Compound  System  Method  Remark  Result
the reaction N2H4* → NH2NH* + H* on Mo(110) precovered with 3.6 PF3 per nm²  1.12 nm² cell  harmonic transition-state theory on optB88-vdW//rev-vdW-DF2  the same calculation in rev-vdW-DF2 missed its lab check on clean surfaces' barriers; the barrier may be too high, as the path starts above the reactants' lowest state; any barrier to entering the layer is left out  common logarithm of the reaction probability per surface collision from the gas phase at 300 °C, layer blocking not included 0.0
gaseous SeMe(NHtBu)⁺  doublet, cation of: (tert-butylamido)(methyl)selenium  ωB97X-D3(BJ)  the ion is at best metastable  q_Hirshfeld(Se) 0.43 e; Hirshfeld (stockholder) charge of the coordinated methyl group 0.17 e; Hirshfeld charge of the NHtBu ligand 0.40 e; unpaired spin population on selenium from Hirshfeld analysis 0.50; methyl Hirshfeld spin population 0.04; tert-butylamido ligand spin population (Hirshfeld) 0.46
gas-phase protolysis Cu(iPr-amd) + H2O2 → Cu(OOH) + HiPr-amd  HiPr-amd: N,N'-diisopropylacetamidine, iPr-amd: N,N'-diisopropylacetamidinate  ωB97M-V//ωB97X-D3(BJ)  this method missed its lab check on transition metals' reaction enthalpies  ΔH of reaction at 298 K 44.7 kJ/mol; reaction Gibbs free energy (T = 100 °C, p = 1 bar) 33.9 kJ/mol; reaction Gibbs free energy (T = 200 °C, p = 1 bar) 30.6 kJ/mol; reaction Gibbs free energy (T = 300 °C, p = 1 bar) 27.3 kJ/mol; reaction Gibbs free energy (T = 400 °C, p = 1 bar) 23.9 kJ/mol
H-capped Ge(100)-(2×1) dimer surface, one H per dimer atom, after F substitution of 0.8 H per square nanometre  surface unit cell of 1.28 nm²  r²SCAN+rVV10  -  mean QTAIM (Bader) atomic charge in the starting surface, surface Ge subsequently bonded to 1 added F 0.31 e; final-state mean Bader charge of surface germanium bonded to 1 added F 0.66 e; average initial length of the Ge–Ge back bonds left unbroken by the modification, for surface Ge atoms that bond to 1 added F 2.464 Å; mean Ge–Ge back-bond length after modification, intact back bonds of surface Ge bonded to 1 added F 2.468 Å